DFT results

Task: estimate the HSE06 result for an O vacancy near the interface of amorphous HfO2 on amorphous In3GaZn2O8 (2.0 Å into the amorphous HfO2 from interface 1, at a site bonded to 2 Hf + 1 Zn) (remark: one site in one model; one charge is only metastable; not converged with the cell's size; a lower structure may be missing; this method missed its lab check).
Answer: (+2/0) charge transition level above the a-In₃GaZn₂O₈ VBM 2.65 eV, E_CBM(a-In₃GaZn₂O₈) − ε(+2/0) -0.39 eV, (+2/0) charge transition level above the a-HfO₂ VBM 3.09 eV and E_CBM(a-HfO₂) − ε(+2/0) 2.46 eV

Task: estimate the r2SCAN result for O-vacancy defect near the interface of an amorphous Al₂O₃ film on amorphous In₃GaZn₂O₈ (0.4 Å into the amorphous In3GaZn2O8 from interface 1) (remark: one site in one model; one charge is only metastable; a lower structure may be missing; the same calculation in HSE06 missed its lab check).
Answer: (+2/+1) charge transition level above the a-In₃GaZn₂O₈ VBM 2.89 eV